First-principles data

Q: What does DD-PBE0 on HSE06 geometries give for yttrium on the hafnium site in HfO2 in Pca21 (charge 0, spin 1/2, about C1 symmetry, nucleus: Hf with 7 O at 2.03 to 2.25 Å, 2.25 Å from the atom with the most spin) (remark: a lower, rearranged state exists; the defect's images may have set the spin's place; the electron may be partly the host's own; the isotropic part lacks core polarization)?
A: The A_iso(¹⁷⁷Hf) is -8.67 MHz and the ¹⁷⁷Hf anisotropic hyperfine parameter b (A∥ = a + 2b) is 0.33 MHz.

Q: What does r2SCAN on HSE06 geometries give for fluorine on the oxygen site neighboring titanium on the hafnium site in ordered Hf0.5Zr0.5O2 in Pc (polar orthorhombic phase, Hf and Zr in alternate (001) planes, charge -1, spin 1, on the O site with 2 Hf and 1 Zr at a mean 2.11 Å, about C1 symmetry, nucleus: Hf with 7 O at 2.06 to 2.22 Å, 3.38 Å from the atom with the most spin) (remark: hardly checked against measurements for such a metal; the isotropic part lacks core polarization)?
A: The A_iso(¹⁷⁷Hf) is 5.15 MHz and the ¹⁷⁷Hf anisotropic hyperfine parameter b (A∥ = a + 2b) is -0.19 MHz.

Task: estimate the r2SCAN on HSE06 geometries result for lanthanum on the hafnium site neighboring a hydrogen interstitial in hafnon (HfO4Si) (charge +1, spin 1/2, about C1 symmetry, nucleus: Hf with 8 O at 2.03 to 2.30 Å, 2.08 Å from the atom with the most spin) (remark: the defect's images may have set the spin's place; the isotropic part lacks core polarization).
Answer: A_iso(¹⁷⁷Hf) -16.0 MHz and ¹⁷⁷Hf anisotropic hyperfine parameter b (A∥ = a + 2b) -0.55 MHz

Task: estimate the r2SCAN on HSE06 geometries result for hafnium on the aluminum site neighboring an aluminum vacancy in θ-Al2O3 (charge -1, spin 1/2, on the Al site with 4 O at a mean 1.77 Å and the Al site with 6 O at a mean 1.93 Å, about Cs symmetry, nucleus: Hf with 6 O at 1.98 to 2.17 Å, part of the defect, 6.58 Å from the atom with the most spin) (remark: the isotropic part lacks core polarization).
Answer: A_iso(¹⁷⁷Hf) -0.03 MHz and ¹⁷⁷Hf anisotropic hyperfine parameter b (A∥ = a + 2b) 0.01 MHz